Computed values

1. Cs2Cu3ScF12 (space group C2/m, no. 12): HSE calculated band gap 0.00 eV
2. ordered In0.5Al0.5CrO3 (space group R3, no. 146): HSE calculated band gap 4.35 eV
3. (NH4)2Fe3(P2O7)2·2H2O (space group P2_1/c, no. 14): HSE calculated band gap 3.97 eV
4. ordered VI1.5Br0.5 (space group C2/m, no. 12): HSE calculated band gap 3.66 eV
5. YHO (space group R-3m): HSE calculated band gap 4.07 eV [observed: YHO (fcc): optical gap = 3.6 eV (film, direct allowed transitions, approximate value)]
6. PtS2Cl6 (space group P-1, no. 2): HSE calculated band gap 3.04 eV
7. Ba3ZnB5O10(PO4) (space group Pmn21): HSE calculated band gap 6.79 eV
8. MFM-300(V(IV)) (C16H6O10V2): HSE calculated band gap 2.11 eV
9. Pd8In2S (space group P4/mmm): HSE calculated band gap 0.00 eV
10. C10H9ClO2 (space group P-1, no. 2): HSE calculated band gap 3.50 eV
11. Tl2MnGeTe4 (space group I-42m, no. 121): HSE calculated band gap 0.76 eV
12. Ba3S2 (space group R-3m, no. 166): HSE calculated band gap 0.00 eV